DFT results

Formula; Space group; System; Functional; Result
GaNiPdAs(0 1 0) slab; Pmn21; thickness t = 16.9 Å; DFT-r2SCAN; density of states within about 0.2 eV of the Fermi level 0.428 states/eV per atom
AlMn2Ta(1 1 0) slab; Fm-3m; thickness t = 6.3 Å; DFT (LDA); "density of states within about 0.2 eV of the Fermi level 1.092 states/eV per atom; spin polarisation near the Fermi level -31.99 %; largest spin moment on one atom 1.927 μB"